First-principles data

formula	symmetry	system	functional	remark	result
Ta2N	P-31m, no. 162	(10-11) face, 6.7 Å film	PET-MAD-S 1.6 (machine-learned potential)	-	surface energy 3.2 J/m2
Tl2SeCl2Br4	I4/m, no. 87	(101) face, 11.6 Å film	r²SCAN	doubtful: it includes the strain energy of another functional's geometry	surface energy 0.1 J/m2
SrRh2	P63/mmc	-	HSE	-	density of states within about 0.4 eV of the Fermi level 0.629 states/eV per atom
Ti3Pd4	R-3, no. 148	-	HSEsol	-	density of states within about 0.4 eV of the Fermi level 0.585 states/eV per atom
K4MgCdSn2	P-6m2	(11-20) surface, 10.4 Å film	HSE	-	calculated band gap 0.5 eV
Ti2Pd2GaBi	I-42d, no. 122	(110) face, 4.3 Å film	GGA-PBEsol	-	surface energy 1.4 J/m2
ReSTe	I-4m2, no. 119	platinum atom occupying a rhenium lattice site, 1 in 8	PET-OMat-S+D3(BJ) (machine-learned potential)	-	substitution energy 1.7 eV
CdHg2Se2Te	Cm, no. 8	bromine atom occupying a tellurium lattice site, 1 in 6	PET-OMat-S (machine-learned potential)	-	substitution energy -0.7 eV
MgHgO2	R-3m, no. 166	-	HSE	-	elastic constant C44 5.05 GPa; Poisson's ratio (Hill average) 0.364
Ga3Al3P4As2	P-4m2, no. 115	neutral copper at an interstitial site, 24-atom cell, from the pure elements	GGA-PBEsol	-	defect formation energy 1.7 eV
Ta4Mo5	I4/mmm, no. 139	(110) face, 6.8 Å film	r²SCAN	-	work function 4.7 eV
InAl5N3As3	Cm, no. 8	neutral arsenic vacancy (site 1 of 3), 36-atom cell	HSE	-	calculated widest gap near the Fermi level 0.330 eV; calculated gap between filled and empty levels 0.000 eV
Ti4WCo3	P4/mmm, no. 123	(110) face, 8.5 Å film	r²SCAN	-	surface energy 2.2 J/m2
In3Ga3As4Sb2	Pm, no. 6	-	optB88-vdW	-	calculated gap between filled and empty levels 0.000 eV
MgZr3	P4/mmm, no. 123	-	r²SCAN	-	density of states within about 0.4 eV of the Fermi level 0.925 states/eV per atom
Ir2O2F3	-	(001) film, about 11 Å thick (on the ordered crystal's own axes), with Cl for the outermost F	r²SCAN	doubtful	work function 6.5 eV
CeRuSn	C2/m, no. 12	(001) face, 14.4 Å film	GGA-PBEsol	-	density of states within about 0.2 eV of the Fermi level 1.185 states/eV per atom
Sn5Ge4Si3	P3m1	Bi substituting for Si (next to 3 Ge and 1 Sn), 1 in 9	r²SCAN	doubtful: the moment doesn't fit the electron count, so bands are partly filled on this k-mesh	net spin moment of the cell 0.556 μB; largest spin moment on one atom 0.060 μB
Rh8Al	I4/mmm, no. 139	(110) face, 5.7 Å film	r²SCAN	-	mean distance to the nearest neighbour 2.598 Å; distance between the film's outermost nuclei 3.603 Å; shortest distance between two atoms 2.593 Å
Ca2ScPd3	-	film with its surfaces parallel to the (101) planes, about 10 Å thick (on the ordered crystal's own axes), with Sr for the outermost Ca	MVS	-	work function 2.9 eV
Ta7VC8	P-1, no. 2	nitrogen atom occupying a carbon lattice site (site 4 of 4), 1 in 16	r²SCAN	-	substitution energy -1.1 eV
HfZr2MoC4	P-1	-	GGA-PBEsol	-	density of states within about 0.4 eV of the Fermi level 0.328 states/eV per atom
RhNiSi4	R-3m	(11-20) surface, 7.8 Å film	r2SCAN+rVV10	-	surface energy 1.6 J/m2
Be12Mo	I4/mmm, no. 139	neutral molybdenum vacancy, 52-atom cell, Mo-rich	HSE	doubtful: it includes the strain energy of another functional's geometry	defect formation energy 3.6 eV